Calculated properties

According to rev-vdW-DF2, Ni-for-W substitution in a freestanding 2H-phase WSe2 monolayer (remark: such values missed their lab check) has a transition level ε(+1/0) measured from the VBM of 0.05 eV, a transition level ε(+1/0) measured down from the CBM of 1.54 eV, an ε(+1/0) − E_vac of -5.26 eV, a transition level ε(0/-1) measured from the VBM of 0.99 eV, a transition level ε(0/-1) measured down from the CBM of 0.61 eV and an ε(0/-1) − E_vac of -4.32 eV.